Computed values

r²SCAN on r²SCAN+rVV10 geometries gives a substrate-free film of 6 cation layers cut parallel to (101̄0) from a wurtzite-type ZnO crystal (P63mc) (dopants in the surface cation layer: 1 Ca for Zn in a bare 2×1 cell of 34 Å²) (remark: the same calculation in r2SCAN+rVV10 missed its lab check) an E(Ca at site) − E(Ca at mid-film), negative if favorable of -0.461 eV per Ca.
one-shot HSE06 on r²SCAN+rVV10 orbitals and geometries predicts that free-standing α-Al₂O₃ in the corundum structure (R3̄c, (0001) slab, thickness = 7 cation layers) (indexed with a 4.8 × 4.8 × 13.0 Å unit cell, 2×2 lateral cell, unpassivated faces, 2 Ca at Al sites plus 1 vacant O site per 78 Å² cell, dopants in the next-to-outermost cation layer) (remark: the same calculation in r2SCAN+rVV10 missed its lab check; includes a lasting rearrangement of the host with the dopants in the middle) has an E(Ca at site) − E(Ca at mid-film), negative if favorable of -0.837 eV per Ca.